We ran DFT-r2SCAN on FeNiAs in P4/nmm and found that its volume is 12.9 Å3/atom. When MoPtO5 in P-1, #2 is calculated with r²SCAN+rVV10, the volume is 11.1 Å3/atom. When Mn2BaO4 in I4_1/a, #88 is calculated with DFT-r2SCAN (remark: not an altermagnet), the maximum spin polarization of the current over all directions is 0.00 %, the largest altermagnetic splitting between spin-up and spin-down bands is 0.00 eV and the mean altermagnetic spin-splitting energy ⟨ΔE⟩ is 0.000 eV. When SnAg6Co in R-3m, #166 is calculated with DFT-r2SCAN, the formation energy from the elements is 0.16 eV atom⁻¹. When Mn2LaN2 in P-3m1, #164 is calculated with DFT-r2SCAN, the bulk modulus K is 133 GPa. When Rh2Mn2S5 in R3m, #160 is calculated with r²SCAN+rVV10, the theoretical Eg^dir is 0.33 eV. We ran DFT-r2SCAN on FeTbSi in I4_1md, #109 and found that its theoretical density is 7.03 g/cc, its ΔE vs. competing phases is 161 meV/atom and its density of states at the Fermi level is 0.64 per eV per atom. When aluminum orthophosphate in I4_1, #80 is calculated with DD-RSH-CAM, the theoretical difference between the lowest direct and fundamental band gaps (E_dir − Eg) in DD-RSH-CAM is 0.48 eV. We ran DFT-r2SCAN on Mn3Ir9B4 in P-6m2 and found that its formation energy from the elements is -0.29 eV atom⁻¹. We ran DFT-r2SCAN on Ca2TiSe4 in C2/m and found that its volume is 25.7 Å3/atom. We ran DFT-r2SCAN on ZnLaO2 in P4/nmm, #129 and found that its formation energy from the elements is -2.63 eV atom⁻¹. We ran r²SCAN+rVV10 on BiInNb3 in Cmce, #64 and found that its net magnetic moment μ is 0.00 μB per atom. When Cu3V5Nb2 in Pmma, #51 is calculated with PET-OMat, harmonic, on a structure that the potential relaxed and DFT didn't, the lowest zone-center optical phonon frequency (MLIP, imaginary shown as negative) is 17 cm-1, the maximum phonon frequency at Γ from a machine-learned interatomic potential (no NAC) is 344 cm-1, the lowest phonon frequency at cell-doubling wavevectors from a machine-learning potential (negative if imaginary) is 8 cm-1, the MLIP minimum phonon frequency ω_min (negative if imaginary, otherwise 0) is 0 cm-1, the maximum phonon frequency (machine-learning potential) is 344 cm-1 and the mean phonon frequency ⟨ω⟩ (MLIP) is 185 cm-1. When Hg3Cd4Te6I2 in Cm is calculated with r²SCAN+rVV10, the volume is 35.5 Å3/atom. We ran r²SCAN+rVV10 on vanadium(IV) sulfide in I-4m2, #119 and found that its volume is 17.8 Å3/atom. When TiYLaO5 in Pnma, #62 is calculated with DFT-r2SCAN, the volume is 14.4 Å3/atom. When Cu2Ta2Se5 in P2 is calculated with r²SCAN+rVV10, the volume is 21.4 Å3/atom. We ran DFT-r2SCAN on Fe2SBr2 in C2, #5 and found that its net magnetic moment μ is 0.00 μB per atom. We ran r²SCAN+U+rVV10 on CaCu2MnTc4O12 in Immm (remark: the magnetic order is undecided) and found that its net magnetic moment μ is 0.00 μB per atom. When WNbS5 in P2_1/m, #11 is calculated with r²SCAN+rVV10, the theoretical density is 5.40 g/cc, the ΔE vs. competing phases is 65 meV/atom, the cohesive energy per atom is 5.25 eV atom⁻¹ and the density of states at the Fermi level is 0.13 per eV per atom. When YBaGe2 in Cmcm, #63 (compare: mixture) is calculated with BEEF-vdW against the same mixture relaxed again, the formation energy from competing phases (BEEF-vdW) is 53 meV/atom. When V4MgO10 in P-1, #2 is calculated with r²SCAN+U, the E(lowest collinear) − E(spin spiral) is 0.0 meV per magnetic atom, the angular deviation δθ from collinearity for the nearest twisted spin pair in the magnetic spiral is 0.00 degrees and the spin rotation per unit length along the spiral propagation direction is 0 ° per nm. When AsTeSe in Pm, #6 is calculated with optB86b-vdW, the net magnetic moment μ is 0.00 μB per atom. We ran r²SCAN+U on Fe2Ni3GeO11 in R3m, #160 and found that its theoretical energy gap is 0.50 eV. We ran DFT-r2SCAN on V2CS2 in R-3m and found that its bulk modulus K is 57 GPa. When Zn3MnHf2 in P6_3/mmc, #194 is calculated with DFT-r2SCAN, the highest magnetic moment on any atom is 3.52 Bohr magnetons, the magnetisation μ0M is 0.17 T, the absolute value of the spin polarization at EF is 7 % and the energy advantage of parallel spin alignment over the best alternative arrangement is 165.5 meV per magnetic atom. When Be2Co4Mo3W3C2 in F-43m, #216 is calculated with DFT-r2SCAN, the theoretical density is 11.37 g/cc, the cohesive energy per atom is 5.98 eV atom⁻¹ and the density of states at the Fermi level is 0.67 per eV per atom. We ran r²SCAN+U on Cu3Co4O7 in R3m and found that its theoretical energy gap is 1.41 eV. When Co4Ni3Pd in P4/mmm is calculated with DFT-r2SCAN, the formation energy from the elements is 0.02 eV atom⁻¹. We ran DFT-r2SCAN on Sr4Ni3C5 in C2/m (no spin) and found that its volume is 17.7 Å3/atom. We ran r²SCAN+U on V2Ti2O7 in C2/m, #12 and found that its volume is 12.1 Å3/atom. We ran DFT-r2SCAN on Ag4Ca3Si3 in P4/mmm, #123 and found that its volume is 22.1 Å3/atom.